Computed values

Q: What does TASK on r2SCAN geometries give for P-site-doped InP (F-43m) with 3.1×10²⁰ Se atoms per cm³ (1.56% of that sublattice) (periodic array of neutral dopants, at the undoped r2SCAN+rVV10 lattice, no spin-orbit coupling) (remark: the same calculation in HSE06 missed its lab check)?
A: The calculated Eg(charged) − Eg(neutral) for the undoped host with as many extra electrons in jellium is -0.012 eV.

Q: What does LAK on r2SCAN geometries give for 0.463 at.% Ga-substituted Si (Fd-3m, impurity density 2.3×10²⁰ cm⁻³) (periodic array of neutral dopants, at the undoped r2SCAN lattice, no spin-orbit coupling) (remark: the same calculation in HSE06 missed its lab check)?
A: The calculated ΔEg (undoped host, same hole density, jellium background) is 0.005 eV, the m*h,opt of the undoped host at matched carrier density with jellium compensation is 0.349 mₑ and the ħω_p (unscreened, undoped host with jellium background, equal hole density) is 0.952 eV.

Q: What does LAK on r2SCAN geometries give for InGaZnO4 (R3m) with Hf on 6.25% of the In sites (7.7×10²⁰ cm⁻³) (crystal with Ga and Zn in separate layers, periodic array of neutral dopants, at the undoped r2SCAN lattice, site symmetry 3m, no spin-orbit coupling) (remark: the same calculation in HSE06 missed its lab check; another form is close in energy, and other methods may prefer it)?
A: The calculated Eg(charged) − Eg(neutral) for the undoped host with as many extra electrons in jellium is 0.010 eV, the optical band gap widening (undoped host, same electron concentration, jellium background) is 0.990 eV, the m*_opt (undoped host + jellium, same electron concentration) is 0.393 mₑ and the unscreened plasma energy ħω_p of the undoped host at the same electron density in jellium is 1.64 eV.

Q: What does HSE06 on r2SCAN geometries give for InGaZnO₄ (space group R3m) doped with 3.1×10²¹ cm⁻³ Ta on 25% of the Zn sites (crystal with Ga and Zn in separate layers, periodic array of neutral dopants, at the undoped r2SCAN lattice, site symmetry m, no spin-orbit coupling) (remark: this method missed its lab check; another form is close in energy, and other methods may prefer it)?
A: The calculated Eg(charged) − Eg(neutral) for the undoped host with as many extra electrons in jellium is -0.433 eV, the optical band gap widening (undoped host, same electron concentration, jellium background) is 2.531 eV, the m*_opt (undoped host + jellium, same electron concentration) is 0.707 mₑ and the unscreened plasma energy ħω_p of the undoped host at the same electron density in jellium is 3.46 eV.

Q: What does r2SCAN give for InGaZnO₄ (R3m) doped with tin to 4.9×10²⁰ atoms/cm³ (4% of the gallium sites) (crystal with Ga and Zn in separate layers, periodic array of neutral dopants, at the undoped r2SCAN lattice, no spin-orbit coupling) (remark: the same calculation in HSE06 missed its lab check)?
A: The calculated Eg(charged) − Eg(neutral) for the undoped host with as many extra electrons in jellium is -0.001 eV, the optical band gap widening (undoped host, same electron concentration, jellium background) is 0.795 eV, the m*_opt (undoped host + jellium, same electron concentration) is 0.354 mₑ and the unscreened plasma energy ħω_p of the undoped host at the same electron density in jellium is 1.38 eV.

Task: estimate the r2SCAN result for InGaZnO₄ (R3m) doped with zirconium to 7.7×10²⁰ atoms/cm³ (6.25% of the zinc sites) (crystal with Ga and Zn in separate layers, periodic array of neutral dopants, at the undoped r2SCAN lattice, no spin-orbit coupling) (remark: the same calculation in HSE06 missed its lab check).
Answer: calculated Eg(charged) − Eg(neutral) for the undoped host with as many extra electrons in jellium 0.000 eV, optical band gap widening (undoped host, same electron concentration, jellium background) 1.447 eV, m*_opt (undoped host + jellium, same electron concentration) 0.497 mₑ and unscreened plasma energy ħω_p of the undoped host at the same electron density in jellium 2.06 eV

Task: estimate the LAK on r2SCAN geometries result for heavily nitrogen-doped 3C-SiC (F-43m) with 0.926% carbon-site substitution (4.5×10²⁰ cm⁻³) (periodic array of neutral dopants, at the undoped r2SCAN lattice, no spin-orbit coupling) (remark: the same calculation in HSE06 missed its lab check).
Answer: calculated Eg(charged) − Eg(neutral) for the undoped host with as many extra electrons in jellium -0.015 eV, m*_opt (undoped host + jellium, same electron concentration) 0.336 mₑ and unscreened plasma energy ħω_p of the undoped host at the same electron density in jellium 1.36 eV

Task: estimate the TASK on r2SCAN+rVV10 geometries result for 2H-MoSe₂ (space group P63/mmc) with P replacing 1.56% of the Se atoms (5.0×10²⁰ cm⁻³) (bulk layered crystal, periodic array of neutral dopants, at the undoped r2SCAN+rVV10 lattice, no spin-orbit coupling) (remark: the same calculation in HSE06 missed its lab check).
Answer: calculated ΔEg (undoped host, same hole density, jellium background) 0.005 eV

Task: estimate the TASK on r2SCAN+rVV10 geometries result for 2H-MoTe₂ (space group P63/mmc) with Nb replacing 3.12% of the Mo atoms (4.1×10²⁰ cm⁻³) (bulk layered crystal, periodic array of neutral dopants, at the undoped r2SCAN+rVV10 lattice, no spin-orbit coupling) (remark: the same calculation in HSE06 missed its lab check).
Answer: calculated ΔEg (undoped host, same hole density, jellium background) 0.002 eV

Q: What does TASK on r2SCAN geometries give for 4H-SiC (P63mc) with As on 1.56% of the C sites (7.6×10²⁰ cm⁻³) (periodic array of neutral dopants, site beside 4 Si (hexagonal), at the undoped r2SCAN lattice, site symmetry 3m, no spin-orbit coupling) (remark: the same calculation in HSE06 missed its lab check; another form is close in energy, and other methods may prefer it)?
A: The calculated Eg(charged) − Eg(neutral) for the undoped host with as many extra electrons in jellium is -0.020 eV, the m*_opt (undoped host + jellium, same electron concentration) is 0.407 mₑ and the unscreened plasma energy ħω_p of the undoped host at the same electron density in jellium is 1.60 eV.